Calculated properties

Formula	Symmetry	Case	Method	Remark	Result
gaseous SiHF	-	name: fluorosilylene	binary-encounter-Bethe (BEB) theory on Hartree-Fock orbitals with an ωB97M-V threshold	not checked against measurements	total cross section for ionization by electron impact at 10 eV 0.0653 Å²; total cross section for ionization by electron impact at 12 eV 0.476 Å²; total cross section for ionization by electron impact at 15 eV 1.01 Å²; total cross section for ionization by electron impact at 20 eV 1.91 Å²; total cross section for ionization by electron impact at 30 eV 3.30 Å²; total cross section for ionization by electron impact at 50 eV 4.33 Å²
the aqueous cleavage of the Hf-O bond of Hf(OH)3-OSi(OH)3 (a cluster model of a silicate of Hf) by HCl	-	3 further explicit waters, etchant at 1 mol/L, its parts already together, a path on which the metal first binds the new group	LC-ωPBE-D3(BJ)/SMD//B3LYP-D4	this method missed its lab check; the change with temperature is unreliable; rough, as its top isn't a saddle; the metal has fewer neighbors than in many solids, so may react far more easily than its film; the metal may hold too few waters; ωB97M-V's barriers on metals are below measured ones; forms with a further bridge, which can be much lower, were left out	log₁₀(k$_{TST}$/s⁻¹) per bond (80 °C, [preassociated etchant] = 1 M) 2.1
clean molybdenum (110) surface	-	H2 adsorbed on a full inhibitor layer of ethanol (bound by EtOH → C2H5O* + ½ H2; 5.9 per nm²), lateral cell area: 1.54 nm²	optB88-vdW//r²SCAN+rVV10	r2SCAN+rVV10 missed its lab check on layers' densities and losses; the reference surface relaxed to a lower form	molecular ΔE$_{ads}$ (negative for binding) -0.07 eV
interstitial Cl in amorphous Ga-Zn oxide (Ga:Zn = 2:1)	-	at a site where it rests at charge -1 as a chloride ion, with Cl bonded to Zn at 2.32 Å, Zn at 2.73 Å, Fermi level at the conduction band minimum, against ½Cl2	HSE06 (relaxed in HSE06)	a learned potential made the glass; not checked against measurements; one site in one model	energy of formation for charge state -1 -1.51 eV
Ir_6 on fully CH$_3$-terminated Si(111) (one CH$_3$ on each top Si atom)	-	most stable configuration found, no reaction with the surface	DFT (PBEsol)	the same calculation in r2SCAN+rVV10 missed its lab check; may include a change of the surface itself; an atom lies within the surface; includes the cost of raising sunken adatoms to the surface; a larger cell may hold a lower, longer shape; rests on an intact structure that is metastable against reacting with the surface; a cluster changed between flat and heaped in this method; the flat form isn't level	energy gain per atom on clustering of isolated adatoms (positive if clustering is favorable) 0.09 eV; energy required to detach a single atom from the cluster onto the bare surface as an isolated adatom 1.23 eV
amorphous indium gallium oxide with an atomic In:Ga ratio of 1:2	-	Ga atom (bonded to 5 O at 1.88 to 2.11 Å), sample 2, generated by quenching, no defect introduced	LAK on r²SCAN geometries	such values missed their lab check; a learned potential made the glass	⁷¹Ga quadrupolar coupling constant C_Q 20.7 MHz
B-Ta$_2$O$_5$	-	Pt substitutional on Ta	DD-RSH-CAM	spin-orbit coupling matters here, and is left out; less sure for a partly filled d or f shell	E(0/−1) - E$_{VBM}$ 2.25 eV; E$_{CBM}$ - E(0/−1) 3.40 eV; E(−1/−2) - E$_{VBM}$ 4.04 eV; E$_{CBM}$ - E(−1/−2) 1.62 eV; E(−2/−3) - E$_{VBM}$ 4.33 eV; E$_{CBM}$ - E(−2/−3) 1.32 eV
P at the Σ3 (111)[1-10] symmetric tilt grain boundary (coherent twin) in fcc Rh	-	substituting for Rh, 5.33 solute atoms per nm²	DFT (r2SCAN)	-	d$_{min}$(P-Rh) 2.49 Å; net Bader charge of the P solute atom -0.10 e; normal expansion relative to the clean grain boundary -0.08 Å
an interstitial O2 molecule in amorphous In-Ga-Zn oxide (In:Ga:Zn = 10:1:1)	-	at a site beside a void where it rests at charge 0 as a triplet O2 molecule, with O bonded to Zn at 2.32 Å, and O bonded to no metal	DFT (r2SCAN)	a learned potential made the glass; not checked against measurements, and a related check on crystals missed; one site in one model; in a larger cell the conduction band may take its electrons	correlation energy U including structural relaxation 0.41 eV
isolated tin adatom on an unsupported 2H-MoSe$_2$ monolayer	-	-	dielectric-dependent range-separated hybrid r²SCAN	such values missed their lab check	E(+2/+1) - E$_{VBM}$ 0.22 eV; E$_{CBM}$ - E(+2/+1) 2.21 eV; (+2/+1) charge transition level relative to the vacuum level -5.76 eV; E(+1/0) - E$_{VBM}$ 1.11 eV; E$_{CBM}$ - E(+1/0) 1.33 eV; (+1/0) charge transition level relative to the vacuum level -4.88 eV
Ta	Im$\bar{3}$m	under uniaxial strain perpendicular to (110), in-plane lattice parameters fixed	DFT (r2SCAN)	not checked against measurements; approximate; only a few wavevectors were tested	ideal strength (true stress, limited by phonon instability) 18.9 GPa; critical engineering tensile strain ε$_c$ for the first lattice instability 8.1 %
CH$_2$C(O)O/Ir(111)	-	-	optB88-vdW//rev-vdW-DF2	the same calculation in rev-vdW-DF2 missed its lab check	formation energy relative to CH$_4$(g), H$_2$O(g) and H$_2$(g) 2.21 eV
F_i at the asymmetric 70° GB (10 $\bar{6}$ $\bar{4}$ 1)/(8 $\bar{6}$ $\bar{2}$ $\bar{9}$), hcp Ru	-	site no. 11 of 79 in order of increasing energy from a machine-learning potential, 0.99 solutes per nm²	DFT (r2SCAN)	-	d$_{min}$(F-Ru) 2.11 Å; net Bader charge of the F solute atom -0.73 e; V$_{Vor}$ of solute F 12.9 Å^3
aqueous-phase Si–O bond scission in the SiO$_2$ cluster model Si(OSiH$_3$)F$_2$-OSiH$_3$ by HO$_2$⁻ without O–O cleavage in the anion	-	plus 3 explicit H2O, etchant conc. 1 M, proceeding associatively	B3LYP-D4/C-PCM	this method missed its lab check	G(top) − G(bottom) at 25 °C for the two points that set the ωB97M-V barrier 68.5 kJ/mol
gas-phase dissociation ScCl2(SMe) → ScCl2 + SMe	-	-	CCSD(T)//ωB97X-D3(BJ)	not checked against measurements	BDE(0 K) 4.02 eV
GeH$_4$ adsorbed on fluorinated monoclinic HfO$_2$(001) with 7.6 bridging F per nm²	-	intact molecule, surface coverage 0.95 nm^-2	rev-vdW-DF2//r²SCAN+rVV10	not checked against measurements; one of several forms of this termination; the surface is metastable, as it has a lower form	adsorbate binding energy E$_b$ (more negative = stronger binding) -0.35 eV
tungstenite (WS$_2$)	P6$_3$/mmc	B substitutional on W	DD-RSH-CAM	-	d$_{NN}$(B–S) at q = 0 1.89 Å; B displacement from the ideal lattice site, charge state 0 0.89 Å; d$_{NN}$(B–S) at q = -1 1.89 Å; B displacement from the ideal lattice site, charge state -1 0.88 Å; d$_{NN}$(B–S) at q = -2 1.89 Å; B displacement from the ideal lattice site, charge state -2 0.83 Å
amorphous Ga-Zn oxide (Ga:Zn = 1:1)	-	O atom (bonded to 3 Ga and 1 Zn; to 2 Ga and 1 Zn without the defect; 3.69 Å from the defect) at an O vacancy (charge +2; the missing O was bonded to 2 Ga and 2 Zn; nearest metals Ga at 2.5 Å, Zn at 2.6 Å, Zn at 3.0 Å, Ga at 3.1 Å and Zn at 3.1 Å)	DFT (r2SCAN)	such values missed their lab check; a learned potential made the glass	¹⁷O quadrupole coupling constant (C_Q) -4.35 MHz; EFG tensor asymmetry 0.27
A-La$_2$O$_3$	-	lanthanum–oxygen divacancy, most stable geometry for each charge state	hybrid DFT (HSE06)	not checked against measurements	E(−1/−2) - E$_{VBM}$ 4.42 eV; dε(-1/-2)/dP, referenced to the VBM -2 meV/GPa; pressure coefficient of E$_C$ − ε(-1/-2) 7 meV/GPa
RuSi	Pm-3m	W on Si's site	LAK + defect scattering theory	not checked against measurements; spin-orbit coupling would change it	Δρ$_0$/c in the dilute limit 16.5 μΩ cm per at.%
a 3-atom Ti cluster on monolayer 1T-HfS2	-	lowest form found, unreacted with the surface	rev-vdW-DF2	the same calculation in r2SCAN+rVV10 missed its lab check	energy gain per atom on clustering of isolated adatoms (positive if clustering is favorable) -0.02 eV; energy required to detach a single atom from the cluster onto the bare surface as an isolated adatom 0.05 eV; ΔE per atom relative to bulk metal 0.72 eV; E$_b$ = (E$_{slab}$ + n E$_{atom}$ − E$_{cluster}$/slab)/n 4.66 eV
reaction Cu(hfac)(cod)* → Cu(cod)* + hfac* on Cu(111)	-	cod: 1,5-cyclooctadiene, hfac: hexafluoroacetylacetonate	harmonic transition-state theory on optB88-vdW//rev-vdW-DF2	the same calculation in rev-vdW-DF2 missed its lab check on barriers; a lower minimum than the products' lies just after the saddle; no saddle was found on the path	log₁₀(k_−1/s⁻¹), reverse step, per site with θ = 1 for each reacting adsorbate, T = 300 °C 11.5
amorphous InGaZnO$_4$	-	O atom (bonded to 1 In, 2 Ga and 1 Zn at 1.87 to 2.17 Å), sample 4, generated by quenching, no defect introduced	DFT (r2SCAN)	such values missed their lab check; a learned potential made the glass	¹⁷O quadrupole coupling constant (C_Q) 3.52 MHz; EFG tensor asymmetry 0.76
BPSG (Si$_{28}$B$_6$P$_4$O$_{75}$ model, Si:B:P = 14:3:2)	-	reaction Si-O + H2O → Si-OH + H-O of one molecule with one Si-O bond, single 1.62 Å bond picked for low TS energy, attacked Si 4-fold coordinated by O, leaving O 2-fold coordinated by Si, bond angle at that O 144°	PBE0-D3(BJ) on r²SCAN+rVV10 geometries	the glass is a bond-switching model	computed HOMO–LUMO gap at Γ of the initial molecule-free cell 7.81 eV; computed HOMO–LUMO gap of the reactant-complex cell at Γ 7.09 eV; computed zone-centre energy gap of the cell at the reaction's saddle point 7.81 eV; computed Γ-point electronic gap of the cell in the reaction's final state 7.79 eV